The reaction O-W(NtBu)2(NMe2)* + H2O → O-W(NtBu)(NHtBu)(NMe2)(OH)* (addition across a double bond; following O-H* + W(NtBu)2(NMe2)2 → O-W(NtBu)2(NMe2)* + HNMe2; the grafted W is bonded to one O of the surface) on α-cristobalite SiO2(101) with a single-silanol density of 4.9 nm⁻² (1.63 nm² supercell) was studied in r2SCAN+rVV10 (remark: charges from the smooth valence density), where its combined Bader charge of the gas-phase-derived atoms at the saddle point equals 0.03 e and its summed Bader charge of the atoms from the gas phase in the adsorbed-product state equals 0.06 e.